Calculated properties

CSiTi2 MAX phase(10-10) by the study of adsorption in HSE06 (starting from r²SCAN's structures) -> HSE06 adsorption energy of OH -0.98 eV, hybrid-DFT (HSE06) adsorption energy for *Cl -1.66 eV, HSE06-calculated ΔE_Cl* − ΔE_OH* -0.681 eV
ilmenite-type O3SiZn(0001) in R-3, #148 by the study of adsorption in HSE06 (starting from r²SCAN's structures) -> HSE06 adsorption energy of OH 2.35 eV
Ca2Ni3O8(100) in C2/m, #12, slab: large by the study of adsorption in HSE06 (starting from r²SCAN's structures) -> HSE06 adsorption energy of OH 1.28 eV
InO4Ta(001) in C2/m, #12 by the study of adsorption in HSE06 (starting from r²SCAN's structures) -> HSE06 adsorption energy of OH 2.25 eV
Cu3Ag4 in I4/mmm, (001) surface by the study of adsorption in HSE06 (starting from r²SCAN's structures) -> HSE06 adsorption energy of OH 0.59 eV, hybrid-DFT (HSE06) adsorption energy for *O 2.24 eV, HSE06-calculated ΔE_O* − ΔE_OH* 1.65 eV
lithium niobite (LiNbO2), (0001) surface plane by the study of adsorption in HSE06 (starting from r²SCAN's structures) (remark: at this coverage) -> HSE06 adsorption energy of OH -0.22 eV
thortveitite-type In2O7Si2(110) by the study of adsorption in HSE06 (starting from r²SCAN's structures) -> HSE06 adsorption energy of OH 2.21 eV
inverse spinel NiFe2O4 in Imma, (110) surface by the study of adsorption in HSE06 (starting from r²SCAN's structures) -> HSE06 adsorption energy of OH 0.03 eV
FeLaO4Sr(001) in P4/nmm, #129 by the study of adsorption in HSE06 (starting from r²SCAN's structures) -> HSE06 adsorption energy of OH 1.49 eV
AsNbO8Pr2(100) in I-4m2, #119 by the study of adsorption in HSE06 (starting from r²SCAN's structures) -> HSE06 adsorption energy of OH 2.27 eV
HN2Ti3(10-12) in P-3m1, #164 by the study of adsorption in HSE06 (starting from r²SCAN's structures) -> HSE06 adsorption energy of OH -1.85 eV, hybrid-DFT (HSE06) adsorption energy for *Cl -2.40 eV, HSE06-calculated ΔE_Cl* − ΔE_OH* -0.556 eV
M-type O4TaTb(010) by the study of adsorption in HSE06 (starting from r²SCAN's structures) -> HSE06 adsorption energy of OH 2.25 eV